Relaxed structures from a DFT study of these cases:
- solid Ir(C10H16)(C5Me5) (C10H16 has SMILES CC1=C(C)C(C)C(C)=C1C); molecular crystal, hypothetical packing copied from the Rh analogue
- gaseous Ir(C10H16)(C5Me5) (C10H16 has SMILES CC1=C(C)C(C)C(C)=C1C); hypothetical packing copied from the Rh analogue

They can include metastable forms, forms that only their symmetry keeps from distorting, and reference structures, such as a clean host or a free molecule. Many lattices were held, and may come from another functional.

The crystal (IrC20H31), relaxed in rev-vdW-DF2 with the lattice free:
{"group": "Pbca", "cell": {"a": 10.51, "b": 14.855, "c": 23.506}, "sites": [["C", "8c", 0.0257, 0.1472, 0.4942], ["C", "8c", 0.0463, 0.2136, 0.7172], ["C", "8c", 0.0464, 0.5849, 0.8238], ["C", "8c", 0.0502, 0.1162, 0.7156], ["C", "8c", 0.0504, 0.7433, 0.8218], ["C", "8c", 0.0838, 0.0109, 0.3341], ["C", "8c", 0.0863, 0.661, 0.3333], ["C", "8c", 0.1064, 0.6644, 0.8478], ["C", "8c", 0.1277, 0.1477, 0.5388], ["C", "8c", 0.1277, 0.7427, 0.1345], ["C", "8c", 0.1312, 0.2276, 0.2522], ["C", "8c", 0.1346, 0.0578, 0.7511], ["C", "8c", 0.1413, 0.544, 0.6376], ["C", "8c", 0.1627, 0.1752, 0.0424], ["C", "8c", 0.1796, 0.5634, 0.4954], ["C", "8c", 0.1883, 0.2298, 0.56], ["C", "8c", 0.2161, 0.6642, 0.8884], ["C", "8c", 0.2172, 0.7, 0.6008], ["C", "8c", 0.2231, 0.0707, 0.544], ["C", "8c", 0.2258, 0.6018, 0.6015], ["H", "8c", 0.0017, 0.0564, 0.3295], ["H", "8c", 0.004, 0.6158, 0.3284], ["H", "8c", 0.0328, 0.74, 0.1142], ["H", "8c", 0.0334, 0.586, 0.0025], ["H", "8c", 0.0382, 0.7058, 0.0024], ["H", "8c", 0.05, 0.5293, 0.6159], ["H", "8c", 0.0649, 0.1673, 0.0265], ["H", "8c", 0.067, 0.1477, 0.4508], ["H", "8c", 0.0903, 0.0417, 0.7925], ["H", "8c", 0.0907, 0.2136, 0.2946], ["H", "8c", 0.1066, 0.512, 0.5042], ["H", "8c", 0.1147, 0.7305, 0.6779], ["H", "8c", 0.119, 0.5763, 0.6786], ["H", "8c", 0.1219, 0.0203, 0.3774], ["H", "8c", 0.1229, 0.6524, 0.3769], ["H", "8c", 0.1314, 0.6288, 0.4894], ["H", "8c", 0.1473, 0.1621, 0.2312], ["H", "8c", 0.1548, 0.5065, 0.2295], ["H", "8c", 0.1576, 0.0337, 0.3038], ["H", "8c", 0.1609, 0.6374, 0.3038], ["H", "8c", 0.1627, 0.673, 0.1383], ["H", "8c", 0.1722, 0.0059, 0.549], ["H", "8c", 0.1751, 0.1281, 0.0781], ["H", "8c", 0.1868, 0.0214, 0.1471], ["H", "8c", 0.192, 0.1596, 0.8656], ["H", "8c", 0.2109, 0.6065, 0.9177], ["H", "8c", 0.2184, 0.726, 0.9144], ["H", "8c", 0.2248, 0.2407, 0.7588], ["H", "8c", 0.226, 0.5453, 0.4548], ["H", "8c", 0.2263, 0.0909, 0.7599], ["H", "8c", 0.2279, 0.1539, 0.0082], ["Ir", "8c", 0.098, 0.1621, 0.629]]}

A free molecule (20 C, 31 H and 1 Ir atoms), relaxed in rev-vdW-DF2:
52
pbc="F F F"
H 4.111 1.265 1.796
H 4.161 -0.084 0.628
H 3.99 -0.411 2.375
H 2.394 -2.579 2.079
H 0.786 -2.962 1.42
H 0.937 -1.885 2.825
H 2.796 2.977 0.161
H 1.222 3.078 -0.665
H 1.296 3.082 1.111
H 2.727 -2.633 -1.443
H 1.27 -2.134 -2.339
H 1.117 -3.123 -0.868
H 2.976 0.814 -2.633
H 1.47 1.755 -2.552
H 1.429 0.063 -3.097
H -3.335 -2.324 -1.856
H -1.837 -2.987 -1.165
H -1.769 -1.974 -2.622
H -3.087 1.1 -3.037
H -1.615 0.155 -3.357
H -1.488 1.847 -2.834
H -3.338 -2.205 1.786
H -1.737 -1.905 2.5
H -1.892 -2.964 1.084
H -2.945 3.243 -0.095
H -1.445 3.217 -1.049
H -1.365 3.242 0.724
H -3.196 1.187 2.769
H -1.601 1.965 2.633
H -1.722 0.292 3.211
H 1.71 0.687 2.348
C 3.695 0.272 1.562
C 1.394 -2.157 1.86
C 1.741 2.643 0.203
C 1.68 -2.296 -1.33
C 1.9 0.756 -2.383
C -2.272 -2.101 -1.651
C -2.054 0.914 -2.692
C -2.272 -2.042 1.549
C -1.919 2.834 -0.134
C -2.138 1.015 2.493
C 2.167 0.329 1.406
C 1.49 -0.964 0.958
C 1.642 1.147 0.229
C 1.604 -1.057 -0.497
C 1.703 0.312 -0.969
C -2.128 -0.882 -0.796
C -2.03 0.472 -1.263
C -2.098 -0.859 0.65
C -1.939 1.338 -0.109
C -2.014 0.521 1.086
Ir -0.173 0.009 -0.01

A free molecule (20 C, 31 H and 1 Ir atoms), relaxed in rev-vdW-DF2:
52
pbc="F F F"
H 3.781 -2.689 -0.398
H 4.084 -0.929 -0.4
H 3.832 -1.802 -1.937
H 2.528 0.222 -3.197
H 1.043 1.18 -2.978
H 0.937 -0.562 -3.324
H 2.358 -2.725 1.917
H 0.859 -2.012 2.561
H 0.787 -3.182 1.223
H 3.132 2.523 -0.562
H 1.701 2.944 0.411
H 1.554 2.744 -1.35
H 3.026 0.691 2.618
H 1.406 0.166 3.125
H 1.634 1.785 2.424
H -1.513 0.402 3.334
H -1.711 -1.322 2.957
H -3.14 -0.275 3.101
H -3.453 -2.662 0.508
H -1.846 -2.828 1.25
H -2.031 -3.005 -0.506
H -2.858 3.005 1.637
H -1.295 3.365 0.871
H -1.346 2.479 2.409
H -3.346 -0.798 -2.727
H -1.967 -1.888 -2.445
H -1.7 -0.286 -3.162
H -1.356 3.127 -1.396
H -2.973 2.632 -1.946
H -1.524 1.942 -2.707
H 1.438 -2.276 -1.264
C 3.511 -1.738 -0.885
C 1.507 0.203 -2.77
C 1.361 -2.336 1.636
C 2.046 2.349 -0.448
C 1.953 0.733 2.357
C -2.097 -0.315 2.738
C -2.38 -2.439 0.37
C -1.848 2.602 1.438
C -2.287 -0.836 -2.412
C -1.948 2.269 -1.747
C 2.004 -1.46 -0.775
C 1.529 -0.108 -1.304
C 1.465 -1.225 0.635
C 1.755 0.894 -0.265
C 1.713 0.169 0.993
C -2.017 -0.006 1.276
C -2.154 -0.971 0.198
C -1.917 1.308 0.69
C -2.112 -0.254 -1.045
C -1.95 1.158 -0.744
Ir -0.172 0.04 0.018
